DFT results

When the reaction AlH2(Cp)* → AlH2* + (Cp)* on Al-terminated NiAl(100) is calculated with rev-vdW-DF2 (remark: this method missed its lab check; an adsorbate's ring lies on the surface, and has nearly left its metal; the barrier may be far too high, as the top wasn't joined to the reactant; no saddle, as the path falls straight to the products), the energy of the proposed path's top above the adsorbed reactant is 0.46 eV.
When the dissociation of adsorbed HCOOH into adsorbed COOH and H on Ru(10-15) with 1.8 preadsorbed Cp ligands per nm² (supercell area of 1.69 nm²) is calculated with RPBE//rev-vdW-DF2 (remark: no saddle, as the path falls straight to the products), the energy of the proposed path's top above the adsorbed reactant is 0.02 eV and the energy of the proposed path's top above the separately adsorbed products is 0.64 eV.
We ran r2SCAN+rVV10//rev-vdW-DF2 on the surface reaction SiI2N(CH3)2_ads → SiIN(CH3)2_ads + I_ads on C54-type TiSi2(131) terminated by both Si and Ti atoms (axis convention a < b < c) (remark: the same calculation in rev-vdW-DF2 missed its lab check; an adsorbate has partly split; no saddle was found on the path) and found that its energy of the proposed path's top above the adsorbed reactant is 0.00 eV.
We ran optB88-vdW//rev-vdW-DF2 on Si2H6(a) → SiH3SiH2(a) + H(a) on Si-terminated NbSi2(10-12) predosed to a coverage of 5.2 I atoms/nm² (supercell area of 1.53 nm²) (remark: the same calculation in rev-vdW-DF2 missed its lab check on clean surfaces' barriers; the surface itself rearranges; an adsorbed state may be short-lived; the layer rearranges into a higher form than its reference, and a lower one may exist; no saddle, as the path falls straight to the products) and found that its energy of the proposed path's top above the adsorbed reactant is 0.11 eV.
We ran rev-vdW-DF2 on the reaction Cu(P(CH3)3)(acac)* → Cu(P(CH3)3)* + acac* on Al/Cu-terminated θ-CuAl2(101) (acac: acetylacetonate) (remark: this method missed its lab check; no saddle, as the path falls straight to the products) and found that its energy of the proposed path's top above the adsorbed reactant is 0.02 eV and its energy of the proposed path's top relative to the gas-phase reactant is -2.66 eV.
When the reaction Co(iPr-amd)2* → Co(iPr-amd)* + iPr-amd* on Co/Si-terminated CoSi(100) precovered with 5.1 Cl per nm² (1.56 nm² cell, iPr-amd: N,N'-diisopropylacetamidinate) is calculated with rev-vdW-DF2 (remark: this method missed its lab check on clean surfaces' barriers; includes a transfer of charge that depends on the cell, and is probably overstated; the surface itself rearranges; the layer rearranges into a higher form than its reference, and a lower one may exist; a lower path may have been missed; no saddle was found on the path), the energy of the proposed path's top above the adsorbed reactant is 1.39 eV.
We ran rev-vdW-DF2 on Al(CH3)2* dissociation to Al(CH3)* and CH3* on Al–Co-terminated CoAl(110) with an adlayer of 14.3 Al atoms nm⁻² (supercell area of 0.91 nm²) (remark: this method missed its lab check on clean surfaces' barriers; an adsorbed state may be short-lived; no saddle, as the path falls straight to the products; the top lies below the separated reactants or products) and found that its energy of the proposed path's top above the adsorbed reactant is -0.03 eV.
When the formation of O2* and O* from O3* on the Ir(111) slab with EtCp preadsorbed at a surface density of 1.2 nm⁻² (supercell area of 1.61 nm²) is calculated with optB88-vdW//rev-vdW-DF2 (remark: the same calculation in rev-vdW-DF2 missed its lab check on clean surfaces' barriers; an adsorbed state may be short-lived; it may split as it lands; no saddle, as the path falls straight to the products), the energy of the proposed path's top above the adsorbed reactant is 0.06 eV.
We ran optB88-vdW//rev-vdW-DF2 on the reaction Zr(CH3O)(MeCp)2(CH2)* → Zr(CH3O)(MeCp)2* + CH2* on Al-terminated D023-ZrAl3(110) (remark: the same calculation in rev-vdW-DF2 missed its lab check; no saddle, and the path may rise further) and found that its energy of the proposed path's top above the adsorbed reactant is 1.11 eV.
When the reaction Co(Me-amd)2* → Co(Me-amd)* + Me-amd* on Si-terminated CoSi2(111) precovered with 5.4 CH3 per nm² (1.49 nm² cell, Me-amd: N,N'-dimethylacetamidinate) is calculated with optB88-vdW//rev-vdW-DF2 (remark: the same calculation in rev-vdW-DF2 missed its lab check on clean surfaces' barriers; the surface itself rearranges; an adsorbed state may be short-lived; the barrier may be far too high, as the path may not begin at the reactant's lowest pose; the barrier may be far too high, as the top wasn't joined to the reactant; no saddle, as the path falls straight to the products), the energy of the proposed path's top above the adsorbed reactant is 0.26 eV.
When the reaction HfCp(NH)Cl2* → Hf(HCl)CpNCl* on Hf/N-terminated HfN(100) is calculated with rev-vdW-DF2 (remark: this method missed its lab check; no saddle, and the path may rise further), the energy of the proposed path's top above the adsorbed reactant is 3.19 eV.
When *TiI4 → *TiI3 + *I on the Si/Ti-terminated Ti5Si3(0001) facet is calculated with optB88-vdW//rev-vdW-DF2 (remark: the same calculation in rev-vdW-DF2 missed its lab check; the program warned about an electronic state; it probably has a faster way to split; no saddle, as the path falls straight to the products; further bonds break past the saddle; the top lies below the separated reactants or products), the energy of the proposed path's top above the adsorbed reactant is -0.06 eV and the energy of the proposed path's top relative to the gas-phase reactant is -3.61 eV.
When the reaction Ru(acac)3* → Ru(acac)2* + acac* on Al-terminated RuAl(100) precovered with 1.9 CH3CH(CH2)CH3 per nm² (1.61 nm² cell, acac: acetylacetonate) is calculated with optB88-vdW//rev-vdW-DF2 (remark: the same calculation in rev-vdW-DF2 missed its lab check on clean surfaces' barriers; a lower path may have been missed; no saddle, and the path may rise further), the energy of the proposed path's top above the adsorbed reactant is 0.87 eV.
When MoO2Cl2* dissociation to MoO2Cl* + Cl* on C2H5/Mo(110) with 3.6 C2H5 species/nm² (supercell area of 1.12 nm²) is calculated with r2SCAN+rVV10//rev-vdW-DF2 (remark: the same calculation in rev-vdW-DF2 missed its lab check on clean surfaces' barriers; the layer rearranges into a higher form than its reference, and a lower one may exist; it may split as it lands; no saddle, and the path may rise further), the energy of the proposed path's top above the adsorbed reactant is 0.28 eV.
We ran r2SCAN+rVV10//rev-vdW-DF2 on cyclo[C(CH3)(SiI)CHCHCHCH]* splitting into cyclo[C(CH3)(Si)CHCHCHCH]* and I* on Si-terminated HfSi(210) (lattice axes b < c < a) (remark: the same calculation in rev-vdW-DF2 missed its lab check; no saddle, as the path falls straight to the products) and found that its energy of the proposed path's top above the adsorbed reactant is 0.26 eV.
When the reaction AlH2(Me-amd)* → AlH(Me-amd)* + H* on Al/Sc-terminated Al3Sc(111) (Me-amd: N,N'-dimethylacetamidinate) is calculated with optB88-vdW//rev-vdW-DF2 (remark: the same calculation in rev-vdW-DF2 missed its lab check; no saddle, as the path falls straight to the products), the energy of the proposed path's top above the adsorbed reactant is 0.05 eV.